First-principles data

* Ba3CrNp2O9 (barium chromium neptunium oxide) [P-3m1]: DFT-r2SCAN electron effective mass 14.00 electron masses
* MgSn(AsO4)2 [C2/m]: DFT-r2SCAN elastic constant (C44) 53.7 GPa, elastic constant (C55) 72.7 GPa, elastic constant (C66) 45.0 GPa, elastic constant (C15) 13.2 GPa, elastic constant (C25) 12.7 GPa, elastic constant (C35) 18.8 GPa